Calculated properties

1. gaseous SnCl(OH)3, name: chlorotrihydroxotin: binary-encounter-Bethe (BEB) theory on G0W0 levels//ωB97X-D3(BJ) (remark: not checked against measurements) σ_ion (total, electron impact, 15 eV) 1.11 Å², σ_ion (total, electron impact, 20 eV) 3.71 Å², σ_ion (total, electron impact, 30 eV) 7.62 Å², σ_ion (total, electron impact, 50 eV) 11.2 Å², σ_ion (total, electron impact, 70 eV) 12.2 Å², σ_ion (total, electron impact, 100 eV) 12.2 Å²